DFT results

BaGa₂Ge₂ [P3̄m1]
functional: r2SCAN
5d-projected local density of states at the Fermi level per eV per barium atom: 0.11
4s-projected local density of states at the Fermi level per eV per gallium atom: 0.049
4p-projected local density of states at the Fermi level per eV per gallium atom: 0.061
4s-projected local density of states at the Fermi level per eV per germanium atom: 0.015
4p-projected local density of states at the Fermi level per eV per germanium atom: 0.18

CeNi₃ [P6₃/mmc]
functional: r2SCAN
5d-projected local density of states at the Fermi level per eV per cerium atom: 0.49
4f-projected local density of states at the Fermi level per eV per cerium atom: 1.37
3d-projected local density of states at the Fermi level per eV per nickel atom: 0.45

HfTa5W6 [Immm]
functional: r2SCAN
5d-projected local density of states at the Fermi level per eV per hafnium atom: 0.75
5d-projected local density of states at the Fermi level per eV per tantalum atom: 0.52
5d-projected local density of states at the Fermi level per eV per tungsten atom: 0.91

Y2MgAu4Zn3 [P-4m2]
functional: r2SCAN
4d-projected local density of states at the Fermi level per eV per yttrium atom: 1.01
5d-projected local density of states at the Fermi level per eV per gold atom: 0.075
3d-projected local density of states at the Fermi level per eV per zinc atom: 0.008

Pd₃Au₂Sn [Cmmm]
functional: r2SCAN
4d-projected local density of states at the Fermi level per eV per palladium atom: 0.24
5d-projected local density of states at the Fermi level per eV per gold atom: 0.091
5s-projected local density of states at the Fermi level per eV per tin atom: 0.093
5p-projected local density of states at the Fermi level per eV per tin atom: 0.37

Ca₂ScPd₄Sn₃ [P4̄m2]
functional: r2SCAN
3d-projected local density of states at the Fermi level per eV per calcium atom: 0.34
3d-projected local density of states at the Fermi level per eV per scandium atom: 0.71
4d-projected local density of states at the Fermi level per eV per palladium atom: 0.21
5s-projected local density of states at the Fermi level per eV per tin atom: 0.037
5p-projected local density of states at the Fermi level per eV per tin atom: 0.52

Y4Mg3Ru2 [P2/m]
functional: r2SCAN
4d-projected local density of states at the Fermi level per eV per yttrium atom: 0.84
4d-projected local density of states at the Fermi level per eV per ruthenium atom: 0.56

LaMgZn2 [Fm-3m]
functional: r2SCAN
5d-projected local density of states at the Fermi level per eV per lanthanum atom: 0.70
4f-projected local density of states at the Fermi level per eV per lanthanum atom: 0.13
3d-projected local density of states at the Fermi level per eV per zinc atom: 0.007

ZrTiSbAs [P-3m1]
functional: r2SCAN
4d-projected local density of states at the Fermi level per eV per zirconium atom: 0.60
3d-projected local density of states at the Fermi level per eV per titanium atom: 0.69
5s-projected local density of states at the Fermi level per eV per antimony atom: 0.005
5p-projected local density of states at the Fermi level per eV per antimony atom: 0.048
4s-projected local density of states at the Fermi level per eV per arsenic atom: 0.001
4p-projected local density of states at the Fermi level per eV per arsenic atom: 0.027

B19 VPt [Pmma]
functional: r2SCAN
3d-projected local density of states at the Fermi level per eV per vanadium atom: 0.64
5d-projected local density of states at the Fermi level per eV per platinum atom: 0.15

ScCoIr₂B₂ [Cmmm]
functional: r2SCAN
3d-projected local density of states at the Fermi level per eV per scandium atom: 0.21
3d-projected local density of states at the Fermi level per eV per cobalt atom: 0.50
5d-projected local density of states at the Fermi level per eV per iridium atom: 0.16
2p-projected local density of states at the Fermi level per eV per boron atom: 0.10

Fe₂ZrAl [Pmma]
functional: r2SCAN
3d-projected local density of states at the Fermi level per eV per iron atom: 0.53
4d-projected local density of states at the Fermi level per eV per zirconium atom: 0.73
3p-projected local density of states at the Fermi level per eV per aluminum atom: 0.29